Calculations on Al on Si's site next to Ti on Hf's site in HfSiO4 [I41/amd] (charge -1, atom: Al with 4 O at 1.72 to 1.75 Å, part of the defect) with r²SCAN yield an Al Bader charge q (ground state) of 2.46 e.